Calculated properties

compound & system & theory & remark & result \\
\hline
adsorbed Cl atom on the Si-terminated NbSi$_2$(10-12) surface precovered with 5.2 I atoms/nm² & in-plane cell area 1.53 nm² & rev-vdW-DF2 & - & d$_{min}$(Cl–Si), adsorbate Cl to surface Si 2.12 angstrom \\
SiH$_2$Cl$_2$/β-Si$_3$N$_4$(0001) adsorption system, bare surface & molecular adsorption, coverage 0.67 nm⁻² & r²SCAN+rVV10 & partly dissociated, with a bond stretched by over 18%; the surface is metastable, as it has a lower form; at best metastable, as a reacted form is lower in r2SCAN+rVV10 & d$_{min}$(Cl_ads-Si_surf) 2.11 angstrom; d$_{min}$(Si_ads-N_surf) 1.74 angstrom; largest Si-Cl bond length change upon adsorption 0.509 angstrom; largest Si-H bond length change upon adsorption -0.016 angstrom \\
adsorbed atomic Cl on Co/Si-terminated, (100)-oriented CoSi predosed with O to a coverage of 10.2 × 10¹⁴ atoms/cm² & in-plane cell area 1.17 nm² & rev-vdW-DF2 & the surface itself rearranges; the layer rearranges into a lower form than its reference; the layer has a lower arrangement that the search missed; may include a further rebuilding of the surface & d$_{min}$(Cl–Si), adsorbate Cl to surface Si 2.06 angstrom \\